Calculated properties

At the r²SCAN level, an O atom (bonded to 3 Ga; 3.91 Å from the defect) at an O vacancy (charge +2; the missing O was bonded to 3 Ga; nearest metals Ga at 1.8 Å, Ga at 2.3 Å, Ga at 2.4 Å, Ga at 2.5 Å and In at 3.5 Å) in amorphous In-Ga oxide (In:Ga = 1:5) (remark: such values missed their lab check; a learned potential made the glass; the sign means little, as η is near 1) shows a C_Q (e²qQ/h) of ¹⁷O of 4.52 MHz and a η (EFG) of 0.94.

According to r²SCAN, an O atom (bonded to 2 In, 1 Ga and 1 Zn at 1.83 to 2.33 Å) in amorphous In-Ga-Zn oxide (In:Ga:Zn = 4:1:1) (defect-free, quenched sample 7) (remark: such values missed their lab check; a learned potential made the glass) has a C_Q (e²qQ/h) of ¹⁷O of -3.11 MHz and a η (EFG) of 0.50.

At the HSE06 on r2SCAN geometries level, an O atom (bonded to 2 In and 1 Ga; 3.49 Å from the defect) at an O vacancy holding one H (charge -1; as H on metal; the missing O was bonded to 2 In and 1 Ga; nearest metals Ga at 1.9 Å, In at 2.2 Å, In at 2.3 Å, In at 3.0 Å and In at 3.6 Å) in amorphous oxide of In and Ga in the atomic ratio 2:1 (remark: such values missed their lab check; a learned potential made the glass; it may ionize in a larger cell; metals trap two of the electrons, and in HSE06 such forms are almost never as stable as charge +1; includes a lasting rearrangement of the glass) shows a C_Q (e²qQ/h) of ¹⁷O of 4.93 MHz.

According to HSE06 on r2SCAN geometries, an O atom (bonded to 2 In and 2 Ga; 2.57 Å from the defect) at an O vacancy with one H 2.1 Å away (charge -1; as H on metal; the missing O was bonded to 2 Ga and 1 Zn; the metals nearest to the vacant site are Ga at 1.6 Å, Zn at 1.9 Å, Ga at 1.9 Å, Ga at 2.7 Å and Zn at 3.4 Å) in amorphous multicomponent oxide with In, Ga and Zn cations in a mole ratio of 2:1:1 (remark: such values missed their lab check; a learned potential made the glass; it may ionize in a larger cell; metals trap two of the electrons, and in HSE06 such forms are almost never as stable as charge +1) has a C_Q (e²qQ/h) of ¹⁷O of -2.40 MHz.

At the HSE06 on r2SCAN geometries level, an O atom (bonded to 4 In at 2.05 to 2.35 Å) in amorphous In-Zn oxide (In:Zn = 1:1) (defect-free, quenched sample 6) (remark: such values missed their lab check; a learned potential made the glass) shows a C_Q (e²qQ/h) of ¹⁷O of 2.16 MHz.

At the r²SCAN level, an O atom (bonded to 1 Ga and 2 Zn; 2.88 Å from the defect) at an O vacancy holding two H (charge +2; as one H on metal and a hydroxyl; the missing O was bonded to 1 Ga and 3 Zn; nearest metals Ga at 1.7 Å, Zn at 2.1 Å, Zn at 2.1 Å, Zn at 2.3 Å and Zn at 3.4 Å) in amorphous oxide of Ga and Zn in the atomic ratio 1:5 (remark: such values missed their lab check; a learned potential made the glass) shows a C_Q (e²qQ/h) of ¹⁷O of 3.70 MHz and a η (EFG) of 0.03.

At the r²SCAN level, an O atom (bonded to 1 Ga and 2 Zn at 1.81 to 1.97 Å) in amorphous Ga-Zn oxide (Ga:Zn = 1:2) (defect-free, quenched sample 4) (remark: such values missed their lab check; a learned potential made the glass) shows a C_Q (e²qQ/h) of ¹⁷O of 5.13 MHz and a η (EFG) of 0.27.

According to HSE06 on r2SCAN geometries, an O atom (bonded to 3 In and 1 Zn; 2.84 Å from the defect) at interstitial H (charge -1; as H on metal; nearest metals Zn at 1.6 Å, Zn at 1.8 Å, Zn at 2.9 Å, In at 2.9 Å and In at 3.1 Å) in amorphous oxide of In and Zn in the atomic ratio 2:1 (remark: such values missed their lab check; a learned potential made the glass; usually not the lowest form at this charge) has a C_Q (e²qQ/h) of ¹⁷O of -3.26 MHz.

According to LAK on r2SCAN geometries, an O atom (bonded to 3 Ga; 3.30 Å from the defect) at an O vacancy holding two H (charge +2; as one H on metal and a hydroxyl; the missing O was bonded to 3 Ga; nearest metals Ga at 1.8 Å, Ga at 1.8 Å, Ga at 2.5 Å, Ga at 3.3 Å and Ga at 3.4 Å) in amorphous oxide of Ga and Zn in the atomic ratio 5:1 (remark: such values missed their lab check; a learned potential made the glass) has a C_Q (e²qQ/h) of ¹⁷O of 6.13 MHz.

According to HSE06 on r2SCAN geometries, an O atom (bonded to 3 Ga and 1 Zn; 2.91 Å from the defect) at an O vacancy holding one H (charge +1; as H on metal; the missing O was bonded to 2 Ga and 1 Zn; nearest metals Ga at 1.7 Å, Zn at 2.0 Å, Ga at 2.5 Å, Zn at 2.9 Å and Ga at 3.1 Å) in amorphous Ga-Zn oxide (Ga:Zn = 2:1) (remark: such values missed their lab check; a learned potential made the glass; includes a lasting rearrangement of the glass) has a C_Q (e²qQ/h) of ¹⁷O of -3.59 MHz.

At the r²SCAN level, an O atom (bonded to 3 In and 1 Ga at 1.99 to 2.16 Å) in amorphous oxide of In and Ga in the atomic ratio 1:2 (non-defective cell, melt-quench realization 6) (remark: such values missed their lab check; a learned potential made the glass) shows a C_Q (e²qQ/h) of ¹⁷O of 2.74 MHz and a η (EFG) of 0.60.

According to HSE06 on r2SCAN geometries, an O atom (bonded to 1 In and 3 Zn; 2.76 Å from the defect) at an O vacancy holding two H (charge 0; as two H on metals; the missing O was bonded to 2 In and 2 Zn; nearest metals Zn at 1.9 Å, In at 2.4 Å, Zn at 2.6 Å, In at 2.8 Å and Zn at 3.0 Å) in amorphous In-Zn oxide (In:Zn = 1:2) (remark: such values missed their lab check; a learned potential made the glass) has a C_Q (e²qQ/h) of ¹⁷O of -2.18 MHz.

At the r²SCAN level, an O atom (bonded to 3 Ga; 2.97 Å from the defect) at an O vacancy (charge +2; the missing O was bonded to 2 Ga and 1 Zn; nearest metals Ga at 2.5 Å, Zn at 2.7 Å, Ga at 2.7 Å, Ga at 2.9 Å and Ga at 3.1 Å) in amorphous In-Ga-Zn oxide (In:Ga:Zn = 1:2:1) (remark: such values missed their lab check; a learned potential made the glass) shows a C_Q (e²qQ/h) of ¹⁷O of 6.22 MHz and a η (EFG) of 0.08.

At the HSE06 on r2SCAN geometries level, an O atom (bonded to 2 Ga and 1 Zn; 3.08 Å from the defect) at an O vacancy holding one H (charge -1; as H on metal; the missing O was bonded to 1 In, 2 Ga and 1 Zn; nearest metals Ga at 1.6 Å, Ga at 1.8 Å, Zn at 2.5 Å, In at 2.8 Å and Ga at 3.3 Å) in amorphous multicomponent oxide with In, Ga and Zn cations in a mole ratio of 2:3:1 (remark: such values missed their lab check; a learned potential made the glass; metals trap two of the electrons, and in HSE06 such forms are almost never as stable as charge +1) shows a C_Q (e²qQ/h) of ¹⁷O of 5.19 MHz.

According to LAK on r2SCAN geometries, an O atom (bonded to 1 In, 1 Ga and 2 Zn; 3.05 Å from the defect) at interstitial H (charge +1; as a hydroxyl; nearest metals Ga at 2.3 Å, In at 2.5 Å, Ga at 2.8 Å, In at 2.9 Å and Zn at 3.0 Å) in amorphous In-Ga-Zn oxide (In:Ga:Zn = 5:1:3) (remark: such values missed their lab check; a learned potential made the glass; includes a lasting rearrangement of the glass) has a C_Q (e²qQ/h) of ¹⁷O of 3.55 MHz.

According to r²SCAN, an O atom (bonded to 4 Ga; 3.53 Å from the defect) at an O vacancy with one H 2.9 Å away (charge -1; as H on metal; the missing O was bonded to 3 Ga; the metals nearest to the vacant site are Ga at 1.3 Å, Ga at 1.6 Å, Ga at 2.6 Å, Ga at 3.5 Å and Ga at 3.5 Å) in Ga<sub>2</sub>O<sub>3</sub> with an amorphous structure (remark: such values missed their lab check; a learned potential made the glass; metals trap two of the electrons) has a C_Q (e²qQ/h) of ¹⁷O of 2.89 MHz and a η (EFG) of 0.53.

According to LAK on r2SCAN geometries, an O atom (neighbours Ga at 1.81 Å (which has 4 O), Zn at 1.93 Å (4 O), Ga at 2.02 Å (4 O); 2.62 Å from the defect) at interstitial H (charge -1; as H on metal; nearest metals Ga at 1.6 Å, Zn at 2.7 Å, Ga at 3.1 Å, Ga at 3.2 Å and Zn at 3.3 Å) in amorphous multicomponent oxide with In, Ga and Zn cations in a mole ratio of 1:4:1 (remark: such values missed their lab check; a learned potential made the glass; usually not the lowest form at this charge) has a C_Q (e²qQ/h) of ¹⁷O of 4.00 MHz and a η (EFG) of 0.65.

According to HSE06 on r2SCAN geometries, an O atom (bonded to 2 Ga and 1 Zn at 1.84 to 2.01 Å) in amorphous multicomponent oxide with In, Ga and Zn cations in a mole ratio of 1:3:6 (non-defective cell, melt-quench realization 8) (remark: such values missed their lab check; a learned potential made the glass) has a C_Q (e²qQ/h) of ¹⁷O of 5.30 MHz.

According to LAK on r2SCAN geometries, an O atom (bonded to 3 In; 2.54 Å from the defect) at an O vacancy holding one H (charge -1; as H on metal; the missing O was bonded to 4 In; nearest metals In at 1.9 Å, In at 2.2 Å, In at 2.4 Å, In at 2.4 Å and In at 3.4 Å) in In<sub>2</sub>O<sub>3</sub> with an amorphous structure (remark: such values missed their lab check; a learned potential made the glass; it may ionize in a larger cell; metals trap two of the electrons, and in HSE06 such forms are almost never as stable as charge +1; includes a lasting rearrangement of the glass) has a C_Q (e²qQ/h) of ¹⁷O of 4.83 MHz.

At the r²SCAN level, an O atom (bonded to 3 In and 1 Zn; 3.34 Å from the defect) at interstitial H (charge +1; as a hydroxyl; nearest metals Zn at 2.5 Å, In at 2.7 Å, Zn at 2.7 Å, In at 2.8 Å and In at 3.5 Å) in amorphous In-Ga-Zn oxide (In:Ga:Zn = 2:1:2) (remark: such values missed their lab check; a learned potential made the glass; includes a lasting rearrangement of the glass) shows a C_Q (e²qQ/h) of ¹⁷O of -2.27 MHz and a η (EFG) of 0.57.

According to r²SCAN, an O atom (bonded to 2 Ga and 2 Zn; to 2 Ga and 1 Zn without the defect; 3.65 Å from the defect) at an O vacancy (charge +2; the missing O was bonded to 1 Ga and 3 Zn; nearest metals Ga at 2.2 Å, Zn at 2.7 Å, Zn at 2.8 Å, Zn at 2.8 Å and Zn at 3.1 Å) in amorphous oxide of Ga and Zn in the atomic ratio 1:1 (remark: such values missed their lab check; a learned potential made the glass; includes a lasting rearrangement of the glass) has a C_Q (e²qQ/h) of ¹⁷O of 2.44 MHz and a η (EFG) of 0.82.

At the HSE06 on r2SCAN geometries level, an O atom (bonded to 2 In and 1 Ga at 1.83 to 2.24 Å) in amorphous oxide of In and Ga in the atomic ratio 1:1 (non-defective cell, melt-quench realization 5) (remark: such values missed their lab check; a learned potential made the glass) shows a C_Q (e²qQ/h) of ¹⁷O of 5.73 MHz.

According to r²SCAN, an O atom (bonded to 1 In, 1 Ga and 2 Zn at 1.87 to 2.24 Å) in a-InGaZnO<sub>4</sub> cooled at a rate of 3 × 10¹² K/s (non-defective cell, melt-quench realization 6) (remark: such values missed their lab check; a learned potential made the glass) has a C_Q (e²qQ/h) of ¹⁷O of -2.74 MHz and a η (EFG) of 0.67.

At the r²SCAN level, an O atom (bonded to 3 In and 1 Zn at 2.12 to 2.35 Å) in amorphous oxide of In and Zn in the atomic ratio 5:1 (non-defective cell, melt-quench realization 3) (remark: such values missed their lab check; a learned potential made the glass) shows a C_Q (e²qQ/h) of ¹⁷O of 2.91 MHz and a η (EFG) of 0.55.

At the LAK on r2SCAN geometries level, an O atom (bonded to 1 In and 2 Zn; 2.55 Å from the defect) at interstitial H (charge -1; as a hydroxyl; nearest metals Ga at 2.5 Å, In at 2.6 Å, Zn at 2.6 Å, Zn at 3.0 Å and In at 3.1 Å) in amorphous multicomponent oxide with In, Ga and Zn cations in a mole ratio of 3:2:1 (remark: such values missed their lab check; a learned potential made the glass; it may ionize in a larger cell; metals trap two of the electrons, and in HSE06 such forms are almost never as stable as charge +1; includes a lasting rearrangement of the glass) shows a C_Q (e²qQ/h) of ¹⁷O of 5.88 MHz.

At the r²SCAN level, an O atom (bonded to 3 In and 1 Zn at 2.00 to 2.21 Å) in amorphous multicomponent oxide with In, Ga and Zn cations in a mole ratio of 5:1:6 (non-defective cell, melt-quench realization 5) (remark: such values missed their lab check; a learned potential made the glass) shows a C_Q (e²qQ/h) of ¹⁷O of -2.53 MHz and a η (EFG) of 0.32.

At the r²SCAN level, an O atom (bonded to 1 In, 1 Ga and 1 Zn at 1.82 to 2.13 Å) in amorphous multicomponent oxide with In, Ga and Zn cations in a mole ratio of 2:1:3 (non-defective cell, melt-quench realization 5) (remark: such values missed their lab check; a learned potential made the glass) shows a C_Q (e²qQ/h) of ¹⁷O of 4.33 MHz and a η (EFG) of 0.63.

At the r²SCAN level, an O atom (bonded to 2 Ga and 2 Zn; 3.09 Å from the defect) at interstitial H (charge -1; as H on metal; nearest metals Zn at 1.7 Å, Zn at 1.7 Å, Ga at 2.6 Å, Ga at 3.0 Å and Zn at 3.6 Å) in amorphous multicomponent oxide with In, Ga and Zn cations in a mole ratio of 1:3:2 (remark: such values missed their lab check; a learned potential made the glass; usually not the lowest form at this charge; the sign means little, as η is near 1) shows a C_Q (e²qQ/h) of ¹⁷O of -3.25 MHz and a η (EFG) of 0.91.

According to r²SCAN, an O atom (neighbours In at 2.10 Å (which has 4 O), In at 2.17 Å (4 O), In at 2.18 Å (6 O), In at 2.25 Å (7 O); 2.7 Å from the defect) at an O vacancy (charge 0; the missing O was bonded to 4 In; nearest metals In at 1.7 Å, In at 2.2 Å, In at 2.4 Å, In at 2.8 Å and In at 3.3 Å) in amorphous oxide of In and Ga in the atomic ratio 3:1 (remark: such values missed their lab check; a learned potential made the glass; it may ionize in a larger cell) has a C_Q (e²qQ/h) of ¹⁷O of 1.17 MHz and a η (EFG) of 0.60.

At the LAK on r2SCAN geometries level, an O atom (bonded to 3 In and 1 Ga; to 2 In and 1 Ga without the defect; 3.77 Å from the defect) at interstitial H (charge +1; as a hydroxyl; nearest metals Ga at 2.4 Å, In at 2.6 Å, In at 2.8 Å, In at 2.9 Å and Zn at 3.2 Å) in amorphous multicomponent oxide with In, Ga and Zn cations in a mole ratio of 10:1:1 (remark: such values missed their lab check; a learned potential made the glass; includes a lasting rearrangement of the glass) shows a C_Q (e²qQ/h) of ¹⁷O of -2.55 MHz.